Computed values

## NdNi2As2 in I4/mmm, no spin
DFT (r2SCAN) results
formation energy per atom: -0.9 eV atom⁻¹

## K2MgZrO4 in C2/m
hybrid DFT (HSE06) results
calculated band-gap energy: 5.1 eV